{"formula": "a free-standing (001) film of 6 cation layers cut from tetragonal (P42/nmc) ZrO2", "case": "indexed on a 3.6 × 3.6 × 5.2 Å cell, with 1 × (O replaced by 2 F) on each face per 26 Å² cell", "xc": "LDA on r2SCAN+rVV10 geometries", "remark": "not checked against measurements; the film left that phase as it relaxed, and what it became depends on the search", "excess energy per surface area (mean of both faces, relative to the crystal and free HF and H2O at 0 K) [J/m²]": -0.190, "energy relative to the bulk monoclinic (P21/c) phase and free HF and H2O at 0 K [meV per cation]": 3.7}
{"formula": "rutile germanium dioxide", "sg": "P42/mnm", "case": "point defect Co_Ge, spin-polarized, total moment 2 μB at charge state -1 and 3 μB at charge state -2, not the lowest-energy structure but a metastable one at charge state -1", "xc": "r2SCAN + one-dimensional multiphonon theory with HSE06 coupling", "remark": "a lower electronic state was found; other routes probably dominate; such values missed their lab check badly, and real capture can be far faster", "direct multiphonon capture cross-section at 300 K (electron capture at charge -1) [cm²]": 1.1e-23}
{"formula": "formation of Ir(CO)3* and CH2CHCH2* from Ir(CH2CHCH2)(CO)3* on the (111) facet of Ir already carrying 3.1 CH2CHCH2* per nm²", "case": "supercell area of 1.61 nm²", "xc": "optB88-vdW//rev-vdW-DF2", "remark": "the same calculation in rev-vdW-DF2 missed its lab check on clean surfaces' barriers; the barrier may be far too high, as the path may not begin at the reactant's lowest pose; the clean surface was searched harder than the layer", "energy of the transition state less that on the clean surface, both relative to the gas [eV]": 0.93}
{"formula": "hydrogen-terminated germanium (111) with one Ge-H bond per top-layer atom", "case": "etch step (*Ge)3Ge(OCH3) + H2O(g) → (*Ge)2Ge(OCH3)(OH) + *GeH (H2O breaking the Ge-Ge back bond), cell area 1.25 nm²", "xc": "HSE06-D3(BJ)//r2SCAN+rVV10", "remark": "r2SCAN+rVV10 missed its lab check on barriers", "activation barrier (from the adsorbed state) [eV]": 2.29, "transition-state energy (relative to the separated reactants) [eV]": 1.95, "reverse barrier [eV]": 1.04}
{"formula": "substitutional N on an O site near the amorphous HfO2/amorphous InGaZn4O7 interface", "case": "d = 1.9 Å from interface 2 into a-InGaZn4O7, first shell 1 Ga / 1 In / 2 Zn", "xc": "HISS", "remark": "one site in one model; shallow levels aren't counted; a nearby site is lower; a lower state of another sort isn't counted; includes a wider rearrangement of the stack; a more oxidized form may be more stable", "stable charge with the Fermi level at the VBM of amorphous InGaZn4O7 [e]": 5, "stable charge with the Fermi level at the CBM of amorphous InGaZn4O7 [e]": -1}
{"formula": "TiN(111), with a full layer of NH in the places of the next N", "case": "In atom (in C2H6In; bonded to 2 C, and to 2 N of the surface) of the adsorbed product of the step N-H* + InMe3 → N-InMe2* + CH4, coverage 1.08 per nm²", "xc": "r2SCAN ΔSCF on r2SCAN+rVV10 geometries", "remark": "not checked against measurements; an idealized termination; the product may have lower forms; the hole is probably overscreened in this small cell", "core-level In 3d5/2 binding-energy shift (relative to In bonded to 3 C in gaseous InMe3, after adding the adsorbate-free surface's work function) [eV]": -3.31, "final-state (screening) part of the In 3d5/2 shift (relative to In bonded to 3 C in gaseous InMe3, after adding the adsorbate-free surface's work function) [eV]": -2.22}
{"formula": "atomic Al adsorbed on Al-terminated Al3Ti(110) precovered with 17.1 Al per nm²", "case": "supercell area of 1.4 nm²", "xc": "rev-vdW-DF2", "remark": "the surface itself rearranges; the layer rearranges into a higher form than its reference, and a lower one may exist", "shortest bond from adsorbate Al to surface Al [Å]": 2.67}
{"formula": "V_Si-3H complex near the Si2N2O/Si(001) interface", "case": "in the silicon, 3.5 Å away from interface 1", "xc": "TASK", "remark": "one site in one model; one charge is only metastable; an unsure charge correction; a broken-symmetry spin state; the same calculation in HSE06 missed its lab check", "transition level above valence band of Si (+2/+1) [eV]": -0.04}
{"formula": "cubic diamond (carbon)", "case": "point defect Li_i, charge-neutral, 1 unpaired spin", "xc": "r²SCAN", "distance from Li to C (the 5th nearest C) [Å]": 1.79, "stretching force constant between Li and C (the 5th nearest C) [eV/Å²]": 8.4, "distance from Li to C (the 6th to 7th nearest C) [Å]": 1.84, "stretching force constant between Li and C (the 6th to 7th nearest C) [eV/Å²]": 6.7, "distance from Li to C (the 8th to 9th nearest C) [Å]": 1.86, "stretching force constant between Li and C (the 8th to 9th nearest C) [eV/Å²]": 5.9}
{"formula": "TaB2", "sg": "P6/mmm", "xc": "r²SCAN", "mean Bader charge of B [e]": -0.77}
{"formula": "bare Ru(0001)", "case": "Cl atom (bonded to 3 Ru of the surface) of the adsorbed product of the step SiCl4 → SiCl3* + Cl*, coverage 0.99 per nm²", "xc": "r2SCAN+rVV10", "remark": "the product may have lower forms", "shortest bond length Cl-Ru (to the surface) [Å]": 2.46, "longest bond length Cl-Ru (to the surface) [Å]": 2.49, "height above the adsorbate-free surface's top heavy atom [Å]": 1.9}
{"formula": "reaction Zr(CH3O)(MeCp)(CH3)* → Zr(CH3O)(CH3)* + (MeCp)* on Al-terminated D023-ZrAl3(110)", "xc": "harmonic transition-state theory on optB88-vdW//rev-vdW-DF2", "remark": "the same calculation in rev-vdW-DF2 missed its lab check on barriers; the barrier may be too low, as DFT didn't follow the whole path; a much lower path may exist", "log10 of the forward rate constant in s⁻¹ (200 °C)": -1.5, "log10 of the forward rate constant in s⁻¹ (300 °C)": 1.1, "log10 of the forward rate constant in s⁻¹ (400 °C)": 2.9, "log10 of the backward rate constant in s⁻¹ (300 °C, per site at unit coverages)": 6.1}
{"formula": "an extra Cl atom in amorphous Ta50N32O18", "case": "in one cell, at the highest saddle of the easiest endless path, with nearby atoms Ta 2.30, Ta 2.33, Ta 2.45, N 2.48, N 2.62, Ta 2.65, Ta 2.90 Å away, without zero-point energy", "xc": "r²SCAN", "remark": "not checked against measurements; a cell of the glass isn't fully settled; the settled glass's own saddles weren't calculated, which makes the barrier unsure; an unconverged hop may be higher; for H in metallic glasses such barriers are mostly above the measured ones; a learned potential made the glass", "activation energy of permeation (per atom, from Cl2 gas) [eV]": 3.68}
{"formula": "Zr-substituted α-Ga2O3 (R-3c) ([Zr] = 1.3×10²¹ cm⁻³, 3.12% of Ga sites)", "case": "neutral dopants in a periodic supercell, undoped r2SCAN lattice parameters, without SOC", "xc": "HSE06 on r2SCAN geometries", "remark": "not checked against measurements", "Fermi level above the conduction band edge [eV]": 1.285}
{"formula": "Si2CN4", "sg": "Aea2", "case": "Mo on Si's site", "xc": "r2SCAN with HSE06 band edges", "remark": "less sure for a partly filled d or f shell; an unsure finite-size correction; the carriers may be the host's own; a charge may not be stable; the host's gap may be too narrow", "transition level above valence band (-2/-3) [eV]": 5.32, "transition level below conduction band (-2/-3) [eV]": 0.46}
{"formula": "α-cristobalite SiO2(101) surface with 4.9 single silanol groups per nm²", "case": "Cl atom (bonded to Al; accepting 2 H bonds from O) of intact adsorbed [AlMe2Cl]2, at a coverage of 0.61/nm²", "xc": "r2SCAN on r2SCAN+rVV10 geometries", "remark": "partly dissociated, with a bond stretched by over 18%", "Bader charge of Cl (ground state) [e]": -0.79, "Bader charge of Cl (with the core hole, counting its charge) [e]": -0.01, "adsorbate's gain of Bader electrons with the core hole (which overstates the charge transfer)": 0.11}
{"formula": "TaTiN2", "sg": "I41/amd", "case": "added In atom, ordered alloy, replacing one Ti, which is displaced (kick-out)", "xc": "r²SCAN", "Bader charge of In [e]": 1.66, "magnetic moment of In [μB]": 0, "relaxation volume [Å³]": 29.0, "shortest In-N distance [Å]": 2.20}
{"formula": "a 3-atom Mg cluster on bare TaC(100)", "case": "lowest form found, unreacted with the surface", "xc": "PBEsol", "remark": "the same calculation in r2SCAN+rVV10 missed its lab check", "binding energy per atom against isolated adatoms (positive if bound) [eV]": 0.46, "energy to detach one atom as an isolated adatom [eV]": 0.75, "energy per atom relative to the bulk metal [eV]": 0.04, "binding energy per atom against free atoms (positive if bound) [eV]": 1.68}
{"formula": "corundum (alumina)", "case": "point defect Fe_i, spin-polarized, total moment 2 μB at charge state +2 and 3 μB at charge state +1, not the lowest-energy structure but a metastable one at charge state +2", "xc": "DD-r2SCAN", "remark": "a lower electronic state was found; such values missed their lab check", "relaxation energy (charge +2, from the geometry of charge +1) [eV]": 1.48, "Huang Rhys factor (charge +2, from the geometry of charge +1)": 18, "effective phonon energy (charge +2, along the +2/+1 configuration coordinate) [meV]": 78, "relaxation energy (charge +1, from the geometry of charge +2) [eV]": 1.51, "Huang Rhys factor (charge +1, from the geometry of charge +2)": 18, "effective phonon energy (charge +1, along the +2/+1 configuration coordinate) [meV]": 78}
{"formula": "pentatitanium trisilicide", "sg": "P63/mcm", "case": "point defect Y_Ti, energetically preferred site among the inequivalent ones", "xc": "PBEsol on r2SCAN geometries", "remark": "not checked against measurements", "solution energy (against bulk Y and bulk Ti) [eV]": 0.84}
{"formula": "thermal ALD of rhodium on Rh(111) with RhH(PF3)4 as the precursor, followed by CH3CH2I and then H2", "case": "doses: 10 Pa for 2 s then 100 Pa for 10 s then 100 Pa for 10 s, with 5 s purges", "xc": "a mean-field microkinetic model on optB88-vdW//rev-vdW-DF2 (worse than guessing on published processes)", "remark": "this model missed its lab check; no growth of Rh, with solid Rh2P favoured; that may be false, as this functional puts deposition too far uphill; the precursor alone deposits more if its residues can form a compound", "net Rh growth per cycle (300 °C) [atoms/nm²]": 0.096, "net Rh growth per cycle (400 °C) [atoms/nm²]": 0.099}
{"formula": "4H-SiC(0001), with one H on each top Si atom", "case": "etch step (*C)2Si(OH)2 + H2O(g) → (*C)Si(OH)3 + *CH (H2O breaking the Si-C back bond; once the site has reacted with 1 H2O), 0.98 nm² cell", "xc": "r2SCAN+rVV10", "remark": "on the hexagonally stacked one of this polytype's two terraces", "Si-O distance at the transition state (a bond that the reaction forms) [Å]": 1.76, "C-H distance at the transition state (a bond that the reaction forms) [Å]": 2.14, "O-H distance at the transition state (a bond that the reaction breaks) [Å]": 1.00, "Si-C distance at the transition state (a bond that the reaction breaks) [Å]": 3.23, "lower bound on the transition state's imaginary frequency [cm-1]": 433}
{"formula": "SiO2/strained-Si0.75Ge0.25(001) (in-plane lattice constant of Si)", "case": "Si atom (bonded to 3 Si at 2.35 to 2.41 Å and 1 Ge at 2.58 Å; 3.6 Å from the defect's centre; 7.7 Å into the Si0.75Ge0.25 from the interface) at a Ge vacancy (charge 0; 7.7 Å into the Si0.75Ge0.25 from the interface) in a stack", "xc": "r2SCAN ΔSCF on HSE06 geometries", "remark": "atoms' shifts narrowly missed their lab check; one small model of the interface; the alloy is an ordered stand-in; the frozen core made Si's shifts 12% too large in test molecules", "core-level Si 2p binding-energy shift (relative to the same atom without the defect) [eV]": 0.07}
{"formula": "gas-phase abstraction Rh(EtCp)(chd) + OH → Rh(cyclo[C(CHCH3)CHCHCHCH])(chd) + H2O", "case": "chd: 1,3-cyclohexadiene", "xc": "transition-state theory with Eckart tunneling on r2SCAN-D4//ωB97X-D3(BJ)", "remark": "not checked against measurements; a lower saddle may exist; overstated, as the saddle lies below the reactants", "log10 of the rate constant in cm³ molecule⁻¹ s⁻¹ (100 °C, high-pressure limit)": -9.3, "log10 of the rate constant in cm³ molecule⁻¹ s⁻¹ (200 °C, high-pressure limit)": -9.7, "log10 of the rate constant in cm³ molecule⁻¹ s⁻¹ (300 °C, high-pressure limit)": -10.1, "log10 of the rate constant in cm³ molecule⁻¹ s⁻¹ (400 °C, high-pressure limit)": -10.4}
{"formula": "Hf2Si2O5N2 in the amorphous state", "case": "one H2O molecule, at one cell's bottleneck, in a ring of 2 Hf, 4 Si, 1 N and 5 O atoms, centred 1.72 Å from the nearest atom of the undisturbed glass, closest contact H to O 1.38 Å", "xc": "rev-vdW-DF2 on r2SCAN+rVV10 geometries", "remark": "not checked against measurements; a learned potential made the glass; for the intact gas, which may also react with the glass", "barrier to permeation (highest point of the easiest path through the glass, relative to the free gas) [eV]": 1.21, "barrier to diffusion (highest point of the easiest path through the glass, relative to the lowest site) [eV]": 1.98}
{"formula": "5-layer stack of H-MoTe2 in AbA BcB CaC AbA CaC stacking", "case": "stacking written from the bottom layer up, anion sites capitalized", "xc": "rev-vdW-DF2", "remark": "not checked against measurements", "lattice constant (fixed at the lone layer's) [Å]": 3.523, "electrostatic potential step (vacuum above minus below) [mV]": -117.4, "out-of-plane 2D polarization (positive upward) [pC/m]": -1.039}
{"formula": "homogeneous gas-phase protolytic reaction between Sn(NH2)Cl3 and NH3 producing Sn(NH2)2Cl2 and HCl", "xc": "ωB97X-D3(BJ)", "Sn-Cl distance (reacting bond in the first reactant) [Å]": 2.30, "Sn-Cl Mayer bond order (reacting bond in the first reactant)": 1.00, "Hirshfeld charge on the Sn in the first reactant [e]": 0.60, "H-N distance (reacting bond in the second reactant) [Å]": 1.01, "H-N Mayer bond order (reacting bond in the second reactant)": 1.00}
{"formula": "CCCHCCF2* dissociating to CCCHCCF* + F* on Al/Cu-terminated θ-CuAl2(101)", "xc": "RPBE//rev-vdW-DF2", "remark": "not checked against measurements", "reaction energy (each species adsorbed separately) [eV]": -1.49}
{"formula": "amorphous Ga-Zn oxide (Ga:Zn = 1:1)", "case": "O atom (neighbours Ga at 1.79 Å (which has 4 O), Zn at 1.96 Å (4 O), Zn at 1.99 Å (4 O)), defect-free, quenched sample 4", "xc": "LAK ΔSCF on r2SCAN geometries", "remark": "not checked against measurements; a learned potential made the glass", "core-level O 1s binding-energy shift (relative to its element's mean in the defect-free film) [eV]": -0.55}
{"formula": "gold adatom on platinum (100)", "xc": "PBEsol", "remark": "the same calculation in r2SCAN+rVV10 missed its lab check on metal adatoms", "adsorption energy from the free atom (negative if bound) [eV]": -3.905}
{"formula": "boron nitride", "sg": "F-43m", "case": "point defect N_B, spin-polarized, total moment 1 μB at charge state -1 and 0 μB at charge state -2, not the lowest-energy structure but a metastable one at charge state -2", "xc": "DD-r2SCAN", "remark": "such values missed their lab check", "relaxation energy (charge -1, from the geometry of charge -2) [eV]": 0.79, "Huang Rhys factor (charge -1, from the geometry of charge -2)": 8.2, "effective phonon energy (charge -1, along the -1/-2 configuration coordinate) [meV]": 88, "relaxation energy (charge -2, from the geometry of charge -1) [eV]": 0.93, "Huang Rhys factor (charge -2, from the geometry of charge -1)": 9.3, "effective phonon energy (charge -2, along the -1/-2 configuration coordinate) [meV]": 93}
{"formula": "ZnO(10-10) (wurtzite), fluorinated, 11.9 F per square nanometre", "case": "surface Zn atom (bonded to 2 O and 2 F, and to F of the adsorbate; 2.7 Å below the adsorbate-free surface's top heavy atom) beside reacted ClF3 (split into ClF2 (on O and Zn) and F (on Zn)), at a coverage of 0.75/nm²", "xc": "r2SCAN ΔSCF on r2SCAN+rVV10 geometries", "remark": "its lab check passed, but had no case like this; the surface is metastable, as it has a lower form; its calibration, in a metal, may not carry over; other products may be lower", "core-level Zn 2p3/2 binding energy (from the vacuum level of the adsorbate-free surface, calibrated to one measured line) [eV]": 1028.87}